| Formula | Space group | Case | Functional | Remark | Average electron effective mass [m_e] |
|---|---|---|---|---|---|
| Sr2HfZrO6 | #38 | - | r2SCAN meta-GGA | - | 0.57 |
| lithium aluminum tetrafluoride | #65 | - | MS2 | - | 0.60 |
| Si2GeO6 | C222 | +1% biaxial strain in the (001) plane | DFT-LDA | - | 0.54 |
| Ba3ZnP2Te | #123 | - | revTPSS | doubtful: the gap is so narrow that the bands may be inverted | 0.34 |
| WMo3S4Te4 | Pm | +3% biaxial strain in the (001) plane | rev-vdW-DF2 | - | 0.72 |
| Ga2Al2SbPAs2 | Aem2 | - | DFT-LDA | - | 0.14 |
| NiAs-type magnesium telluride | - | +1% (10-10) biaxial strain | BLYP | - | 0.27 |
| Pb2ZrGeN4 | #8 | -3% (100) biaxial strain | GLLB-SC | - | 0.49 |
| PtPdSe3S | P21 | - | r²SCAN+rVV10 | - | 0.43 |
| Ga3AlO6 | #146 | -1.5% (0001) biaxial strain | DFT (PBE) | - | 0.27 |
| Y3AlN4 | #156 | - | DFT (PBEsol) | - | 0.32 |
| Pb6HgZnSe8 | P2/m | +2.4% biaxial strain in the (001) plane, other dimensions held | DFT (PBE) | - | 0.20 |
| CuPt-ordered GaAlAs2 | - | +1.5% strain along [0001], no Poisson relaxation | DFT (PBE) | - | 0.04 |
| BaSrHf2O6 | P4/mmm | - | DFT (PBE) | - | 0.46 |
| SnS2O6 | Pa-3 | - | mBJ | - | 0.44 |
| WMo3S8 | Pmm2 | - | optB86b-vdW | doubtful | 0.74 |